DFT results

Within MACE-MPA-0 (machine-learned potential), orthorhombic Ni5Al6 (Immm, No. 71) is found to have a formation energy of -0.62 eV atom⁻¹. Within MS-B86bl, orthorhombic Mn3AgAl4 (Pmmm, No. 47) (remark: doubtful: it includes the strain energy of another functional's geometry) is found to have a formation energy of -0.15 eV atom⁻¹. Within SevenNet-l3i5 (machine-learned potential), orthorhombic BaPbHf2O6 (Pmm2, No. 25) is found to have a formation energy of -2.97 eV atom⁻¹. Within SCAN, monoclinic CsZn2I5 (C2, No. 5) is found to have a formation energy of -1.11 eV atom⁻¹. Within DFT-HSE06, rhombohedral Ge2O3 (R-3, No. 148) (remark: doubtful: it includes the strain energy of another functional's geometry) is found to have a formation energy of -1.50 eV atom⁻¹. Ca8Cu (Fm-3m) was studied in PET-OMat-S (machine-learned potential), where its formation energy equals 0.00 eV atom⁻¹. Zn4NiMnGa2 (P4/mmm) was studied in DFT-HSE06 (remark: not the ground state; doubtful: it includes the strain energy of another functional's geometry), where its formation energy equals 0.02 eV atom⁻¹. monoclinic Cu2HgSnSeS2Te (Cm, No. 8) was studied in DFT-PBEsol, where its formation energy equals -0.24 eV atom⁻¹. rhombohedral ZnSnO3 (zinc metastannate) (R32, No. 155) was studied in DFT-HSE06, where its formation energy equals -1.56 eV atom⁻¹. Within OFR2, rhombohedral Ge3Bi2Se6 (R3m, No. 160) (remark: doubtful: it includes the strain energy of another functional's geometry) is found to have a formation energy of -0.25 eV atom⁻¹. triclinic C8H9ClN2O3 (P-1, No. 2) was studied in rVV10, where its formation energy equals -0.41 eV atom⁻¹. scheelite-type scandium vanadate (I41/a, No. 88) was studied in DFT-PBEsol, where its formation energy equals -2.95 eV atom⁻¹. Within DFT-PBEsol, fergusonite gadolinium niobate is found to have a formation energy of -3.26 eV atom⁻¹. Within DFT-r2SCAN, U2Fe2Ga (P4/mbm) (remark: doubtful: it includes the strain energy of another functional's geometry) is found to have a formation energy of 0.02 eV atom⁻¹. tetragonal Ca2HFBr2 (P-4m2, No. 115) was studied in DFT-PBEsol (remark: doubtful: it relaxed to a cell whose proportions differ from the given one's by over 8%), where its formation energy equals -2.27 eV atom⁻¹. Within r2SCAN+rVV10, monoclinic SnGe2Te3 (P21/m, No. 11) is found to have a formation energy of -0.09 eV atom⁻¹.